Computed values

LDA gives an AbA CaC-stacked parallel heterobilayer of WS2 atop MoS2 (sites lettered from the bottom, anions in capitals, strained to a common lattice, in an applied vertical field D/ε0, positive upward, atoms held fixed, steps are vacuum above minus below, without the applied field's own drop) (remark: not checked against measurements) an electrostatic potential step Δφ at -2 V/nm of -1944.1 mV, an electrostatic potential step Δφ at -1 V/nm of -909.8 mV, an electrostatic potential step Δφ at -0.4 V/nm of -289.3 mV, an electrostatic potential step Δφ at 0 V/nm of 124.4 mV, an electrostatic potential step Δφ at 0.4 V/nm of 538.0 mV and an electrostatic potential step Δφ at 1 V/nm of 1158.7 mV.
LDA predicts that a 5-layer stack of MoS2 in AbA BcB CaC AbA CaC stacking (stacking listed bottom to top, anions in uppercase) (remark: not checked against measurements) has an interlayer distance between the facing atomic planes of layers 1 and 2 from the bottom of 2.889 angstrom, an interlayer distance between the facing atomic planes of layers 2 and 3 from the bottom of 2.898 angstrom, an interlayer distance between the facing atomic planes of layers 3 and 4 from the bottom of 2.898 angstrom and an interlayer distance between the facing atomic planes of layers 4 and 5 from the bottom of 2.889 angstrom.
r2SCAN+rVV10 predicts that one W atom on free-standing monolayer 1T-PtSe2 with one Se vacancy in the upper face (where it lands from above, in a periodic sheet of 47 atoms) has an E_HOMO − E_vac (atom side) of -5.17 eV and a LUMO energy referenced to vacuum at the atom-bearing face of -4.64 eV.
harmonic transition-state theory on rev-vdW-DF2 gives the cleavage of one Al–Br bond in adsorbed Al(CH3CH(CH2)CH3)Br2 to give adsorbed Al(CH3CH(CH2)CH3)Br and Br on Al-terminated Al3Ta(110) (remark: this method missed its lab check on barriers) a log10 of the forward rate coefficient in s⁻¹ at 200 °C of 8.9, a log10 of the forward rate coefficient in s⁻¹ at 300 °C of 9.5, a log10 of the forward rate coefficient in s⁻¹ at 400 °C of 10.0, a base-10 logarithm of the per-site reverse rate constant in s⁻¹ at 300 °C and unit coverages of 11.9 and a log10 of the fraction of gas-phase collisions with the surface that lead to reaction at 300 °C of 0.0.
r2SCAN+rVV10 predicts that the etch step (*O)2SiF2 + F(g) → (*O)SiF3 + *O• (F• breaking the Si-O back bond, from the Si side) on non-crystalline SiO2 with 4.1 F atoms per square nanometre (reactant-state bonds at one Si centre: r(Si–F) = 1.56/1.58 Å, r(Si–O) = 1.60/1.61 Å, cell area = 1.45 nm²) (remark: one patch of a glass that a learned potential made; one site of one small amorphous model; the saddle covers only a later part of the step; the surface is metastable, as it has a lower form) has a zero-point energy correction to the activation barrier, measured from the initial state of the path of 0.01 eV and a zero-point correction to the apparent activation barrier, measured from the separated reactants of 0.01 eV.
r2SCAN+rVV10 predicts that the ligand transfer Cl* + HI → I* + HCl, which hands I to a top Ni atom (originally bonded to 5 Cl) on NiCl2(10-14) surface (surface unit cell of 1.44 nm²) has a bond length of the newly formed I–Ni bond in the product state of 2.68 angstrom.
harmonic transition-state theory on optB88-vdW//rev-vdW-DF2 predicts that the surface reaction Ta((CH3)3CN)(ads) → Ta(ads) + (CH3)3CN(ads) on TaSi2(10-12) (Si termination) (remark: the same calculation in rev-vdW-DF2 missed its lab check on barriers) has a log10 of the forward rate coefficient in s⁻¹ at 200 °C of 1.6, a log10 of the forward rate coefficient in s⁻¹ at 300 °C of 3.6, a log10 of the forward rate coefficient in s⁻¹ at 400 °C of 5.0 and a base-10 logarithm of the per-site reverse rate constant in s⁻¹ at 300 °C and unit coverages of 9.4.
PBE0-D3(BJ)//ωB97X-D3(BJ) gives gaseous CoH (name: cobalt monohydride) (remark: not checked against measurements) an IP_vert of 7.95 eV, an adiabatic ionization energy (AIE) of 7.96 eV and an E(neutral) − E(anion) with both at the neutral equilibrium geometry of 0.60 eV.
r2SCAN+rVV10 predicts that the reaction Si-N + HCl → Si-Cl + H-N of one molecule with one Si-N bond in Si40O40N18C10H14 model of amorphous SiOCN with 11 at.% hydrogen (single bond of length 1.69 Å chosen for a low saddle-point energy, nearest neighbours 2 O and 2 N for the attacked Si, 1 H and 2 Si for the leaving N, angles to the bond at the latter 117° and 135°) (remark: barely checked against measurements; the glass is a bond-switching model; probably about 0.2 eV too low, to judge by coupled cluster on molecules; the highest of 2 saddles; the attacked bond doesn't fully break; a higher saddle may lie on the way) has a ΔE‡ (relative to the separated gas molecule and glass) of 0.24 eV and an activation energy Ea from the lowest-energy pre-reaction state at the bond of 0.80 eV.
r2SCAN on r2SCAN+rVV10 geometries predicts that a Cl atom (in Cl4Mo; bonded to Mo, and to 3 Co of the surface) of reacted MoCl5 (split into Cl4Mo (on Co) and Cl (on Co)) on bare Co(0001) surface (1.19 nm⁻² coverage) (remark: other products may be lower) has a Cl Bader charge (ground state) of -0.58 e, an atoms-in-molecules (AIM) charge on Cl with the core vacancy present and its charge counted of -0.06 e and a change in adsorbate Bader electron population from the ground state to the core-hole state (overestimates electron transfer) of 0.66.
r2SCAN+rVV10 gives CHF3 adsorbed on a free-standing hexagonal BN monolayer (molecular adsorption, coverage 0.74 nm⁻²) a net Bader charge of the adsorbate of -0.02 e and a vacuum energy level shift on adsorption of 0.24 eV.
r2SCAN+rVV10 predicts that the reaction OctSH → C8H17S* + H* (by S-H scission, opening one of the surface's Si-N bonds; OctSH = 1-octanethiol) on amorphous Si3N4 with 4.3×10¹⁴ cm⁻² NH2 and 4.3×10¹⁴ cm⁻² NH (2.33 nm² surface unit cell) (remark: not checked against measurements; its edge-sharing tetrahedra may be unusually reactive; one patch of a glass that a learned potential made; the slab has a lower form) has a reaction energy with the products still adsorbed, referenced to the separated reactants of -0.68 eV.
PBEsol on rescaled r2SCAN geometries gives an isolated 0.76 nm thick (111) slab of cobalt monosilicide (P2_13) (Co-terminated upper face with the next Si layer 0.71 Å below the cut, dissimilar lower face, 12 atomic layers) (remark: functionals differ widely on its moments) a density of states at the Fermi level of 0.770 states/(eV atom).
PBEsol predicts that Ga-substituted polar orthorhombic Hf0.5Zr0.5O2 with Ga on 6.25% of cation sites and 1.56% of the O sites vacant to compensate it (one Hf15Zr15Ga2O63 quasi-random supercell as a single-domain (111) film, equibiaxial strain of -1%, Voigt axes set with 1 on the long axis and 3 on the polarization vector counted from the fluorite structure) (remark: not checked against measurements) has an elastic stiffness coefficient c44 (Voigt notation) of 71 GPa, an elastic stiffness coefficient c55 (Voigt notation) of 59 GPa and an elastic stiffness coefficient c66 (Voigt notation) of 100 GPa.
ωB97X-D3(BJ) predicts that gaseous SeCl(NH2)⁻ (doublet, in loosely held pieces, anion of: amidochloroselenium) has a Hirshfeld charge of the selenium atom of -0.20 e, a Hirshfeld charge of the chlorine atom of -0.79 e, an integrated spin density on the Se atom (Hirshfeld partitioning) of 0.65 and an integrated spin density on the Cl atom (Hirshfeld partitioning) of 0.00.
CCSD(T)//ωB97X-D3(BJ) gives gaseous CHFClBr (name: bromochlorofluoromethane) (remark: not checked against measurements) an adiabatic EA with the anion optimized to a complex of weakly interacting fragments of 1.04 eV.
r2SCAN + Boltzmann transport predicts that C adatom on fcc Al(100), one per surface cell (surface cell area 128 Å²) (remark: this method missed its lab check) has a diffuse scattering fraction 1 - p (0 for specular scattering) of 0.378, a thickness-normalized surface resistivity contribution, Δρ·t per surface, thick film of 4.27 μΩ cm nm, a diffuse scattering cross section per defect of 38.8 Å² and a Δ(ρt) relative to the clean surface, per defect per nm² of 4.39 μΩ cm nm.
HSE06 on r2SCAN geometries predicts that an O atom (bonded to 3 Ga at 1.90 to 2.09 Å) in glassy Ga2O3 (sample 4, generated by quenching, no defect introduced) (remark: such values missed their lab check; a learned potential made the glass) has a ¹⁷O QCC (C_Q) of 4.95 MHz.
HISS gives O vacancy near the amorphous HfO2/amorphous InGa3Zn2O8 interface (layer: amorphous InGa3Zn2O8, distance from interface 1: 2.5 Å, bonded atoms: 2 Ga + 1 In) (remark: one site in one model; one charge is only metastable; the glass itself may hold the carrier; includes a wider rearrangement of the stack; not converged with the cell's size; a lower structure may be missing; the same calculation in HSE06 missed its lab check) an ε(+2/+1) − E_VBM, a-InGa3Zn2O8 of 3.94 eV.
RPBE on rescaled r2SCAN geometries gives an isolated 4 nm thick (111) slab of iridium (Fm-3m) (18 monolayers, 300 K, transport along [10-1]) (remark: not checked against measurements; a lower magnetic state may have been missed) a width-normalized ballistic conductance of 90.7 G₀/nm, a G_ballistic/A of 1.74 ×10¹⁵ S/m², a ratio of ballistic conductance per cross-sectional area to that of the bulk of 0.872 and a conductivity normalised by its bulk value at the same constant τ of 0.742.
r2SCAN+rVV10 predicts that monoclinic (P21/c) ZrO2 with Sc on 6.25% of the cation sites, compensating vacancies on 1.56% of the O sites and uncompensated vacancies on 1.56% of the O sites (stress-free, one quasi-random Zr30Sc2O62 cell) (remark: not checked against measurements) has an energy difference from the polar Pca2_1 phase, E − E(Pca2_1) of -28.6 meV per formula unit.
LAK on r2SCAN geometries predicts that a Ga atom (bonded to 4 O; 3.50 Å from the defect) at an O vacancy holding two H (charge 0; as two H on metals; the missing O was bonded to 3 In; nearest metals In at 2.0 Å, In at 2.4 Å, In at 2.5 Å, In at 2.6 Å and In at 3.1 Å) in In-Ga-Zn oxide (amorphous, 5:1:6 metal atomic ratio) (remark: such values missed their lab check; a learned potential made the glass; includes a lasting rearrangement of the glass) has a nuclear quadrupole coupling constant C_Q of ⁷¹Ga of 18.3 MHz.
rev-vdW-DF2//r2SCAN+rVV10 predicts that AlMe2Cl adsorbed on AlN(0001), with OH on three in four of the top Al atoms and H2O on the rest (molecular adsorption, coverage 1.00 nm⁻²) (remark: not checked against measurements; the slab has an unscreened polarization field; the surface is metastable, as it has a lower form) has an adsorption energy with respect to 1/2 (AlMe2Cl)2(g) of -0.94 eV.
r2SCAN-D4//ωB97X-D3(BJ) gives gaseous CF2ClBr (name: bromochlorodifluoromethane) (remark: this method's mean absolute error is over its lab check's limit) an IP_vert of 11.01 eV.
rev-vdW-DF2 predicts that a lone Al adatom on H/Si(111) with every first-layer Si atom bearing one H (remark: the same calculation in r2SCAN+rVV10 missed its lab check on metal adatoms; the adatom is only metastable, as it can react with the surface) has an adatom adsorption energy, E_ads = E(slab+atom) − E(slab) − E(atom) of -0.911 eV.
r2SCAN gives interstitial H in amorphous In-Ga oxide (In:Ga = 1:5) (charge +1, as a hydroxyl whose O is bonded to Ga at 2.00 Å, In at 2.22 Å, In at 2.32 Å, with the next O 1.78 Å from H) (remark: a learned potential made the glass; this method's wavenumbers just missed their lab check) a harmonic O–H bond-stretching wavenumber of 3214 cm⁻¹, an oxygen–hydrogen bond length of 0.991 angstrom and a Bader charge on H of 0.62 e.
r2SCAN gives the Mg-vacancy pair (Mg(Si)–v(C)) in 4H-silicon carbide (P6_3mc) (C on h and Si on k, m = 1 μB at charge -1, m = 0 μB at charge -2, q = -1 in a metastable configuration) (remark: this method missed its lab check) a (-/2-) double acceptor level above the valence band of 2.49 eV and a (-/2-) double acceptor level below the conduction band of 0.12 eV.
r2SCAN+rVV10//rev-vdW-DF2 gives the surface reaction SiH3SiH2SiH2(ad) → SiH3SiH2(ad) + SiH2(ad) on Si-terminated TiSi2(021) (C49 phase, axis order a < c < b) (remark: not checked against measurements) an energy change of the surface reaction, each species adsorbed on its own of -0.56 eV.
PBE0-D3(BJ)//ωB97X-D3(BJ) predicts that the formation of Ir(CO)4 and H2O from IrH(CO)4 and OH via gas-phase abstraction (remark: the same calculation in ωB97M-V missed its lab check on activation energies; strong spin-orbit coupling is left out) has an activation enthalpy at 298 K relative to the separated reactants on the doublet surface of -10.4 kJ mol⁻¹.
ωB97M-V//ωB97X-D3(BJ) predicts that the gas-phase dissociation BeMe⁺ → Be⁺ + CH3 (remark: not checked against measurements) has an energy of dissociation at 0 K of 3.51 eV.
optB88-vdW//r2SCAN+rVV10 gives the reaction [C4H9S]* + MoCl5 → Cl* + [C4H9S]MoCl4* at a full inhibitor layer of butanethiol (bound by BuSH → C4H9S* + ½ H2; 5.9 per nm²) on pristine Mo(110) (1.54 nm² surface unit cell) (remark: not checked against measurements) a reaction energy with the products still adsorbed, referenced to the separated reactants of -0.35 eV and a ΔE_rxn (separated reactants → separated products) of 1.03 eV.
transition-state theory on rev-vdW-DF2//r2SCAN+rVV10 predicts that the reaction [C2H5O]* + Hf(OtBu)4 → OtBu* + [C2H5O]Hf(OtBu)3 (Hf(OtBu)4 = tetrakis(tert-butoxo)hafnium) at a full inhibitor layer of ethanol (bound by EtOH → C2H5O* + ½ H2; 4.7 per nm²), less one molecule per cell, on bare Cu(111) (1.48 nm² cell, gas at 10 Pa) (remark: not checked against measurements; with estimated vibrations) has an Arrhenius activation energy for product desorption into the gas phase at 250 °C of 0.90 eV and a log10 of the desorption rate constant of the gaseous product in s⁻¹ at 250 °C of 10.3.